Calculated properties

1. Zn₂Hg₃CdS₆ in P3m1, #156, neutral sulfur vacancy defect (site 1 of 6), vs. pure elements, 36 atoms/cell: PET-OMat-S+D3(BJ) (machine-learned potential) formation energy 1.6 eV
2. TiSi in Cmmm, #65, neutral silicon vacancy defect, in the titanium-rich limit, using a cell of 32 atoms: PET-MAD-S 1.6 (machine-learned potential) formation energy 0.6 eV
3. ScTi2Co3 in P4/mmm, neutral Co-on-Ti antisite, 24-atom cell, from the pure elements: MACE-MPA-0 (machine-learned potential) formation energy 1.3 eV
4. Pb₃Zr₅ in P6₃/mcm, #193, neutral lead vacancy defect, in the lead-rich limit, using a cell of 32 atoms: r2SCAN+SOC (remark: doubtful: it includes the strain energy of another functional's geometry) formation energy 3.4 eV
5. Ge5Si3 in Amm2, neutral Si-on-Ge antisite (site 3 of 4), 48-atom cell, Ge-rich: PET-OMAD-S (machine-learned potential) formation energy 0.0 eV
6. Cd3HgSe2Te2 in Pm, neutral Se vacancy (next to 3 Cd and 1 Hg), 32-atom cell, from the pure elements: PBEsol formation energy 2.0 eV
7. Ru₂Cl₅I in Amm2, #38, neutral ruthenium vacancy defect, vs. pure elements, 32 atoms/cell: optB86b-vdW (remark: doubtful: it includes the strain energy of another functional's geometry) formation energy 1.5 eV
8. Y2Pt4InGa3 in P-4m2, neutral In-on-Pt antisite (site 2 of 3), 30-atom cell, from the pure elements: PBEsol formation energy 1.7 eV
9. SrNbO3 in I4/mcm, neutral O vacancy (6-fold site), 40-atom cell, from the pure elements: PBEsol formation energy 6.2 eV
10. AgCa₂O₆I in R3, #146, neutral lithium interstitial, vs. pure elements, 30 atoms/cell: PET-OMat-S (machine-learned potential) formation energy -1.7 eV
11. Y2Ru3CoSi4 in P-4m2, neutral Ru vacancy (site 2 of 3), 30-atom cell, from the pure elements: PET-OMat-S (machine-learned potential) formation energy 2.3 eV
12. Cd2SSe in R3m, neutral Se-on-S antisite (site 1 of 4), 48-atom cell, from the pure elements: r2SCAN+D3(BJ)-ATM formation energy 0.2 eV
13. Al₃MnLa in Pm3̄m, #221, neutral nitrogen interstitial, vs. pure elements, 40 atoms/cell: r2SCAN+SOC formation energy -0.8 eV
14. Ba2Sr3In5Sn in P-6m2, neutral Sr vacancy (5-fold site), 33-atom cell, from the pure elements: PET-OMAD-S (machine-learned potential) formation energy 2.0 eV
15. CdO in P6₃mc, #186, neutral oxygen vacancy defect (site 1 of 2), in the oxygen-rich limit, using a cell of 32 atoms: r2SCAN formation energy 2.7 eV
16. Bi₂AgLiSe₄ in P2/m, #10, neutral silver-on-lithium antisite defect, vs. pure elements, 32 atoms/cell: HSE06 (remark: doubtful: it includes the strain energy of another functional's geometry) formation energy 1.8 eV
17. Pt₁₂Mn₃Hf in P4/mmm, #123, neutral manganese-on-platinum antisite defect (site 4 of 5), vs. pure elements, 32 atoms/cell: r2SCAN+rVV10 (remark: doubtful: it includes the strain energy of another functional's geometry) formation energy -0.1 eV
18. Ga₁₂ZrSc₃ in P4/mmm, #123, neutral scandium vacancy defect (site 1 of 2), vs. pure elements, 32 atoms/cell: HSE06 (remark: doubtful: it includes the strain energy of another functional's geometry) formation energy 2.5 eV
19. Ni₄ZrHf in F4̄3m, #216, neutral hafnium vacancy defect, vs. pure elements, 24 atoms/cell: r2SCAN formation energy 0.7 eV
20. Ti₂FeO₅ in Cmcm, #63, neutral iron vacancy defect, vs. pure elements, 48 atoms/cell: PBEsol formation energy -0.2 eV
21. GaLaOSe₂ in Pca2₁, #29, neutral oxygen vacancy defect, vs. pure elements, 40 atoms/cell: MS1 (remark: doubtful: it includes the strain energy of another functional's geometry) formation energy 5.8 eV
22. AlSc₃Y₂N₆ in C2, #5, neutral nitrogen vacancy defect (site 1 of 3), vs. pure elements, 48 atoms/cell: LDA (remark: doubtful: it includes the strain energy of another functional's geometry) formation energy 3.5 eV
23. Bi₅SbTe₉ in P3m1, #156, neutral bismuth vacancy defect (site 1 of 5), vs. pure elements, 45 atoms/cell: PET-MAD-S 1.6+D3(BJ) (machine-learned potential) formation energy 2.2 eV
24. TiBe in Pm3̄m, #221, neutral titanium vacancy defect, in the beryllium-rich limit, using a cell of 64 atoms: PBEsol (remark: doubtful) formation energy 2.3 eV